Relaxed structures from a DFT study of CH3CHI adsorbed on Ru(0001) precovered with 9.8 CO per nm²

They can include metastable forms and reference structures, such as a clean host or a free molecule. Learned potentials proposed many of the starting structures, and made any amorphous part.

A slab (C12H4IO10Ru64), relaxed in rev-vdW-DF2 with the first 32 atoms held:
91
Lattice="10.8425 0 0 -5.4212 9.3898 0 0 0 25" pbc="T T F"
Ru 0 1.565 6
Ru 2.711 1.565 6
Ru 5.421 1.565 6
Ru 8.132 1.565 6
Ru -1.355 3.912 6
Ru 1.355 3.912 6
Ru 4.066 3.912 6
Ru 6.777 3.912 6
Ru -2.711 6.26 6
Ru 0 6.26 6
Ru 2.711 6.26 6
Ru 5.421 6.26 6
Ru -4.066 8.607 6
Ru -1.355 8.607 6
Ru 1.355 8.607 6
Ru 4.066 8.607 6
Ru 1.355 0.783 8.138
Ru 4.066 0.783 8.138
Ru 6.777 0.783 8.138
Ru 9.487 0.783 8.138
Ru 0 3.13 8.138
Ru 2.711 3.13 8.138
Ru 5.421 3.13 8.138
Ru 8.132 3.13 8.138
Ru -1.355 5.477 8.138
Ru 1.355 5.477 8.138
Ru 4.066 5.477 8.138
Ru 6.777 5.477 8.138
Ru -2.711 7.825 8.138
Ru 0 7.825 8.138
Ru 2.711 7.825 8.138
Ru 5.421 7.825 8.138
Ru 0.001 1.568 10.24
Ru 2.721 1.578 10.246
Ru 5.405 1.571 10.241
Ru 8.151 1.581 10.242
Ru 1.365 3.914 10.232
Ru 4.069 3.904 10.239
Ru 6.774 3.912 10.248
Ru 2.699 6.264 10.239
Ru 1.358 8.597 10.236
Ru 4.079 8.602 10.238
Ru -1.361 3.908 10.258
Ru -2.727 6.248 10.282
Ru 0.018 6.258 10.258
Ru 5.447 6.265 10.259
Ru -4.069 8.593 10.255
Ru -1.355 8.611 10.262
Ru 6.787 0.808 12.33
Ru -1.338 5.477 12.323
Ru 4.075 5.494 12.345
Ru 1.36 0.761 12.363
Ru 4.08 0.837 12.432
Ru 9.49 0.819 12.412
Ru -0.022 3.119 12.403
Ru 2.732 3.134 12.419
Ru 5.404 3.133 12.392
Ru 8.144 3.133 12.385
Ru 1.366 5.517 12.396
Ru -2.736 7.798 12.351
Ru 0.026 7.836 12.425
Ru 2.698 7.818 12.405
Ru 5.407 7.838 12.352
Ru 6.81 5.553 12.563
C 3.972 8.666 13.838
C -1.174 2.252 13.94
C 1.317 3.86 13.851
C 6.66 3.868 13.868
C 1.379 7.119 13.93
C -0.99 8.845 13.922
C 3.972 2.33 13.954
H -3.009 7.611 14.216
C 1.404 0.682 14.271
C 6.888 0.853 14.253
C 3.965 5.438 14.253
C -3.438 6.548 14.362
O 6.694 3.721 15.047
O 1.293 3.938 15.036
I -1.533 5.568 15.022
O 4.071 8.612 15.021
O -1.252 2.277 15.116
O 4.017 2.369 15.131
O 1.403 7.087 15.11
O -1.127 8.798 15.095
O 1.428 0.638 15.421
O 6.937 0.853 15.399
O 3.87 5.383 15.397
H 5.674 7.295 15.439
C 6.588 6.725 15.632
H 6.314 5.752 16.054
H -3.669 7.284 16.381

A slab (C12H4IO10Ru64), relaxed in rev-vdW-DF2 with the first 32 atoms held:
91
Lattice="10.8425 0 0 -5.4212 9.3898 0 0 0 25" pbc="T T F"
Ru 0 1.565 6
Ru 2.711 1.565 6
Ru 5.421 1.565 6
Ru 8.132 1.565 6
Ru -1.355 3.912 6
Ru 1.355 3.912 6
Ru 4.066 3.912 6
Ru 6.777 3.912 6
Ru -2.711 6.26 6
Ru 0 6.26 6
Ru 2.711 6.26 6
Ru 5.421 6.26 6
Ru -4.066 8.607 6
Ru -1.355 8.607 6
Ru 1.355 8.607 6
Ru 4.066 8.607 6
Ru 1.355 0.783 8.138
Ru 4.066 0.783 8.138
Ru 6.777 0.783 8.138
Ru 9.487 0.783 8.138
Ru 0 3.13 8.138
Ru 2.711 3.13 8.138
Ru 5.421 3.13 8.138
Ru 8.132 3.13 8.138
Ru -1.355 5.477 8.138
Ru 1.355 5.477 8.138
Ru 4.066 5.477 8.138
Ru 6.777 5.477 8.138
Ru -2.711 7.825 8.138
Ru 0 7.825 8.138
Ru 2.711 7.825 8.138
Ru 5.421 7.825 8.138
Ru 0.01 1.552 10.236
Ru 2.719 1.554 10.243
Ru 8.121 1.555 10.24
Ru 6.794 3.897 10.246
Ru -4.061 8.627 10.243
Ru -1.353 8.619 10.237
Ru 1.369 8.61 10.233
Ru 4.068 8.602 10.229
Ru 5.415 1.575 10.253
Ru -1.358 3.907 10.256
Ru 1.377 3.918 10.261
Ru 4.084 3.917 10.257
Ru 5.428 6.235 10.259
Ru -2.703 6.264 10.255
Ru 0.002 6.25 10.263
Ru 2.716 6.264 10.254
Ru -0.018 3.135 12.305
Ru 8.15 3.129 12.349
Ru 5.425 7.793 12.349
Ru 6.809 0.737 12.405
Ru 4.059 0.761 12.389
Ru 9.47 0.759 12.434
Ru 2.704 3.092 12.394
Ru 6.792 5.434 12.372
Ru -1.328 5.473 12.414
Ru 1.338 5.457 12.375
Ru 0.021 7.834 12.356
Ru 2.718 7.83 12.365
Ru -2.697 7.869 12.398
Ru 1.374 0.757 12.453
Ru 4.076 5.464 12.466
Ru 5.458 3.13 12.613
C 8.129 0.234 13.948
C 5.332 1.52 13.92
C 7.011 3.772 13.884
C 2.83 6.414 13.857
C -2.531 6.553 13.871
C -0.059 1.063 13.961
C -2.831 9.261 13.955
C 4.539 4.349 14.085
H 6.756 4.927 14.085
C 2.48 2.738 14.256
C 5.441 7.561 14.255
C 0.083 7.912 14.267
I -0.054 4.562 14.568
O 2.676 6.444 15.032
O 8.106 0.118 15.122
O -0.051 1.179 15.133
O 5.301 1.369 15.094
O -2.604 6.444 15.05
O -2.756 9.261 15.13
C 7.367 3.4 15.306
O 4.514 4.385 15.26
H 7.82 2.404 15.375
O 2.406 2.578 15.395
O 5.454 7.456 15.399
O 0.098 7.934 15.415
H 8.064 4.145 15.72
H 6.468 3.41 15.942

A slab (C12H4IO10Ru64), relaxed in rev-vdW-DF2 with the first 32 atoms held:
91
Lattice="10.8425 0 0 -5.4212 9.3898 0 0 0 25" pbc="T T F"
Ru 0 1.565 6
Ru 2.711 1.565 6
Ru 5.421 1.565 6
Ru 8.132 1.565 6
Ru -1.355 3.912 6
Ru 1.355 3.912 6
Ru 4.066 3.912 6
Ru 6.777 3.912 6
Ru -2.711 6.26 6
Ru 0 6.26 6
Ru 2.711 6.26 6
Ru 5.421 6.26 6
Ru -4.066 8.607 6
Ru -1.355 8.607 6
Ru 1.355 8.607 6
Ru 4.066 8.607 6
Ru 1.355 0.783 8.138
Ru 4.066 0.783 8.138
Ru 6.777 0.783 8.138
Ru 9.487 0.783 8.138
Ru 0 3.13 8.138
Ru 2.711 3.13 8.138
Ru 5.421 3.13 8.138
Ru 8.132 3.13 8.138
Ru -1.355 5.477 8.138
Ru 1.355 5.477 8.138
Ru 4.066 5.477 8.138
Ru 6.777 5.477 8.138
Ru -2.711 7.825 8.138
Ru 0 7.825 8.138
Ru 2.711 7.825 8.138
Ru 5.421 7.825 8.138
Ru 0.001 1.567 10.24
Ru 2.722 1.578 10.245
Ru 5.405 1.571 10.241
Ru 8.15 1.581 10.242
Ru 1.366 3.915 10.233
Ru 4.069 3.904 10.239
Ru 6.775 3.912 10.248
Ru 2.699 6.263 10.239
Ru 1.359 8.597 10.237
Ru 4.079 8.602 10.238
Ru -1.362 3.908 10.258
Ru -2.727 6.248 10.282
Ru 0.018 6.258 10.258
Ru 5.447 6.265 10.259
Ru -4.069 8.592 10.255
Ru -1.356 8.611 10.262
Ru 6.787 0.808 12.331
Ru -1.337 5.476 12.323
Ru 4.076 5.494 12.345
Ru 1.361 0.76 12.362
Ru 4.08 0.836 12.43
Ru 9.49 0.819 12.41
Ru -0.022 3.118 12.403
Ru 2.732 3.134 12.419
Ru 5.404 3.132 12.394
Ru 8.144 3.132 12.384
Ru 1.366 5.516 12.394
Ru -2.736 7.798 12.352
Ru 0.026 7.835 12.426
Ru 2.698 7.817 12.405
Ru 5.408 7.838 12.352
Ru 6.81 5.552 12.565
C 1.32 3.854 13.85
C 3.972 8.666 13.838
C -1.169 2.251 13.94
C 6.654 3.871 13.87
C 1.377 7.132 13.93
C -0.992 8.845 13.921
C 3.979 2.338 13.954
H -3.006 7.607 14.218
C 1.409 0.683 14.271
C 6.888 0.855 14.254
C 3.96 5.444 14.253
C -3.439 6.546 14.364
O 6.695 3.72 15.049
O 1.293 3.938 15.035
I -1.532 5.565 15.022
O 4.069 8.614 15.022
O -1.248 2.275 15.116
O 4.022 2.372 15.13
O 1.402 7.092 15.11
O -1.126 8.801 15.094
O 1.434 0.641 15.42
O 6.937 0.856 15.399
O 3.862 5.391 15.397
H 5.677 7.298 15.443
C 6.588 6.722 15.634
H 6.307 5.749 16.054
H -3.668 7.275 16.385

A slab (C12H4IO10Ru64), relaxed in rev-vdW-DF2 with the first 32 atoms held:
91
Lattice="10.8425 0 0 -5.4212 9.3898 0 0 0 25" pbc="T T F"
Ru 0 1.565 6
Ru 2.711 1.565 6
Ru 5.421 1.565 6
Ru 8.132 1.565 6
Ru -1.355 3.912 6
Ru 1.355 3.912 6
Ru 4.066 3.912 6
Ru 6.777 3.912 6
Ru -2.711 6.26 6
Ru 0 6.26 6
Ru 2.711 6.26 6
Ru 5.421 6.26 6
Ru -4.066 8.607 6
Ru -1.355 8.607 6
Ru 1.355 8.607 6
Ru 4.066 8.607 6
Ru 1.355 0.783 8.138
Ru 4.066 0.783 8.138
Ru 6.777 0.783 8.138
Ru 9.487 0.783 8.138
Ru 0 3.13 8.138
Ru 2.711 3.13 8.138
Ru 5.421 3.13 8.138
Ru 8.132 3.13 8.138
Ru -1.355 5.477 8.138
Ru 1.355 5.477 8.138
Ru 4.066 5.477 8.138
Ru 6.777 5.477 8.138
Ru -2.711 7.825 8.138
Ru 0 7.825 8.138
Ru 2.711 7.825 8.138
Ru 5.421 7.825 8.138
Ru -0.001 1.56 10.244
Ru 5.42 1.562 10.228
Ru 1.359 3.909 10.245
Ru 2.723 6.249 10.23
Ru -4.054 8.607 10.249
Ru -1.364 8.618 10.247
Ru 1.354 8.613 10.246
Ru 4.068 8.6 10.23
Ru 8.141 1.548 10.262
Ru 2.707 1.557 10.252
Ru -1.34 3.922 10.275
Ru 4.061 3.93 10.26
Ru 6.769 3.933 10.268
Ru 0.005 6.249 10.254
Ru -2.712 6.254 10.264
Ru 5.426 6.256 10.258
Ru 6.791 0.761 12.345
Ru 8.104 3.15 12.301
Ru 5.439 3.165 12.312
Ru -1.35 5.484 12.331
Ru 1.38 0.801 12.402
Ru 4.1 0.79 12.407
Ru 9.468 0.811 12.392
Ru 2.748 3.146 12.389
Ru 1.329 5.461 12.433
Ru 4.083 5.494 12.369
Ru 6.76 5.479 12.449
Ru -2.71 7.817 12.398
Ru -0.019 7.808 12.378
Ru 5.417 7.843 12.369
Ru 2.701 7.865 12.413
Ru -0.041 3.155 12.461
C 2.688 6.344 13.833
C 2.413 9.239 13.91
C -0.928 2.051 13.966
C 0.202 4.566 13.953
C 3.101 3.425 14.237
C 5.134 8.246 14.209
C 4.451 0.775 14.262
C 1.587 1.048 14.276
C 0.08 7.548 14.268
C -2.724 7.797 14.286
I 6.785 3.017 14.633
C 6.921 5.23 14.601
H -2.864 5.327 14.896
O 2.802 6.29 15.016
O -1.021 2.05 15.141
O 0.03 4.666 15.118
O 2.358 9.37 15.086
O 4.977 8.472 15.33
O 4.624 0.787 15.407
O 1.665 1.155 15.421
O 3.279 3.555 15.372
O 0.154 7.419 15.409
O -2.704 7.809 15.442
H 4.94 5.53 15.492
C 6.002 5.662 15.722
H 6.176 6.712 15.969
H 6.227 5.101 16.646

A slab (C12H4IO10Ru64), relaxed in rev-vdW-DF2 with the first 32 atoms held:
91
Lattice="10.8425 0 0 -5.4212 9.3898 0 0 0 25" pbc="T T F"
Ru 0 1.565 6
Ru 2.711 1.565 6
Ru 5.421 1.565 6
Ru 8.132 1.565 6
Ru -1.355 3.912 6
Ru 1.355 3.912 6
Ru 4.066 3.912 6
Ru 6.777 3.912 6
Ru -2.711 6.26 6
Ru 0 6.26 6
Ru 2.711 6.26 6
Ru 5.421 6.26 6
Ru -4.066 8.607 6
Ru -1.355 8.607 6
Ru 1.355 8.607 6
Ru 4.066 8.607 6
Ru 1.355 0.783 8.138
Ru 4.066 0.783 8.138
Ru 6.777 0.783 8.138
Ru 9.487 0.783 8.138
Ru 0 3.13 8.138
Ru 2.711 3.13 8.138
Ru 5.421 3.13 8.138
Ru 8.132 3.13 8.138
Ru -1.355 5.477 8.138
Ru 1.355 5.477 8.138
Ru 4.066 5.477 8.138
Ru 6.777 5.477 8.138
Ru -2.711 7.825 8.138
Ru 0 7.825 8.138
Ru 2.711 7.825 8.138
Ru 5.421 7.825 8.138
Ru -0.003 1.563 10.245
Ru 2.719 1.561 10.244
Ru 5.415 1.57 10.224
Ru 1.35 3.913 10.242
Ru 4.073 3.913 10.247
Ru 6.786 3.91 10.241
Ru -0.004 6.243 10.242
Ru -2.706 6.255 10.232
Ru -4.081 8.589 10.247
Ru -1.36 8.613 10.239
Ru 1.352 8.609 10.229
Ru 8.145 1.576 10.259
Ru -1.362 3.91 10.258
Ru 2.707 6.248 10.251
Ru 5.436 6.265 10.254
Ru 4.085 8.612 10.271
Ru 4.049 5.52 12.313
Ru 2.713 7.801 12.279
Ru 1.351 0.745 12.397
Ru 4.059 0.78 12.413
Ru 6.756 0.757 12.396
Ru 9.483 0.758 12.379
Ru 2.739 3.137 12.384
Ru 5.385 3.154 12.419
Ru 1.363 5.484 12.405
Ru 6.766 5.477 12.439
Ru -2.745 7.846 12.387
Ru 0.01 7.848 12.383
Ru 5.372 7.824 12.449
Ru 0.015 3.113 12.508
Ru 8.117 3.108 12.459
Ru -1.357 5.479 12.451
C 0.225 1.504 13.907
C 7.906 1.491 13.887
C 4.053 2.599 13.936
C 1.497 3.831 13.877
C -1.367 3.888 13.921
C -2.944 6.447 13.9
C -0.09 6.459 13.876
C 0.285 9.226 13.941
C -2.796 9.329 13.895
C 6.257 4.23 13.981
I 3.178 6.564 14.648
C 4.918 7.982 14.572
H 4.339 8.901 14.716
O 0.106 1.428 15.079
O 8.053 1.408 15.056
O 4.042 2.501 15.106
O -1.437 3.911 15.096
O 1.532 3.956 15.056
O -2.78 6.416 15.066
O 0.014 6.397 15.051
O 0.214 9.259 15.113
O -2.683 9.387 15.068
O 6.303 4.17 15.155
C 5.677 7.679 15.841
H 5.997 6.636 15.936
H -4.274 8.316 15.91
H 5.04 7.936 16.704

A slab (C10O10Ru64), relaxed in rev-vdW-DF2 with the first 32 atoms held:
84
Lattice="10.8425 0 0 -5.4212 9.3898 0 0 0 25" pbc="T T F"
Ru 0 1.565 6
Ru 2.711 1.565 6
Ru 5.421 1.565 6
Ru 8.132 1.565 6
Ru -1.355 3.912 6
Ru 1.355 3.912 6
Ru 4.066 3.912 6
Ru 6.777 3.912 6
Ru -2.711 6.26 6
Ru 0 6.26 6
Ru 2.711 6.26 6
Ru 5.421 6.26 6
Ru -4.066 8.607 6
Ru -1.355 8.607 6
Ru 1.355 8.607 6
Ru 4.066 8.607 6
Ru 1.355 0.783 8.138
Ru 4.066 0.783 8.138
Ru 6.777 0.783 8.138
Ru 9.487 0.783 8.138
Ru 0 3.13 8.138
Ru 2.711 3.13 8.138
Ru 5.421 3.13 8.138
Ru 8.132 3.13 8.138
Ru -1.355 5.477 8.138
Ru 1.355 5.477 8.138
Ru 4.066 5.477 8.138
Ru 6.777 5.477 8.138
Ru -2.711 7.825 8.138
Ru 0 7.825 8.138
Ru 2.711 7.825 8.138
Ru 5.421 7.825 8.138
Ru -0.009 1.569 10.241
Ru 5.411 1.571 10.25
Ru 8.152 1.567 10.233
Ru 1.37 3.904 10.229
Ru 6.776 3.909 10.239
Ru 2.704 6.265 10.241
Ru -1.353 8.609 10.24
Ru 1.363 8.589 10.233
Ru 2.728 1.568 10.263
Ru -1.346 3.904 10.261
Ru 4.072 3.896 10.263
Ru -2.707 6.258 10.274
Ru 0.011 6.256 10.261
Ru 5.438 6.263 10.252
Ru -4.061 8.591 10.251
Ru 4.071 8.604 10.271
Ru 6.787 0.777 12.335
Ru -1.381 5.492 12.294
Ru 1.351 0.761 12.364
Ru 4.072 0.798 12.422
Ru 9.492 0.786 12.39
Ru -0.019 3.12 12.421
Ru 2.737 3.114 12.419
Ru 5.41 3.116 12.423
Ru 8.163 3.128 12.449
Ru 1.354 5.499 12.421
Ru 4.082 5.492 12.364
Ru 6.792 5.523 12.354
Ru -2.742 7.789 12.354
Ru 0.018 7.799 12.449
Ru 2.71 7.818 12.39
Ru 5.45 7.808 12.367
C 4.031 8.627 13.82
C 4.036 2.368 13.947
C 1.32 3.934 13.879
C 6.847 3.864 13.852
C -1.279 8.569 13.852
C -1.373 2.661 13.988
C 1.078 6.901 13.988
C 1.332 0.74 14.283
C 6.791 0.774 14.26
C 4.092 5.52 14.283
O 6.785 4.107 15.01
O -1.52 8.503 15.01
O 4.115 8.58 15.002
O 4.067 2.348 15.124
O 1.356 3.913 15.06
O -1.346 2.536 15.156
O 1.2 6.94 15.156
O 1.322 0.747 15.43
O 6.788 0.776 15.407
O 4.082 5.527 15.43
